Calculated properties

compound & system & functional & remark & ¹⁷O quadrupole coupling constant (C_Q) [MHz] \\
\hline
low-density amorphous InGaZnO$_4$ (5.53 g/cm³) & O atom (bonded to 3 In and 1 Ga at 2.11 to 2.23 Å), melt-quench model no. 8, without defects & HSE06 on r2SCAN geometries & such values missed their lab check; a learned potential made the glass & -2.43 \\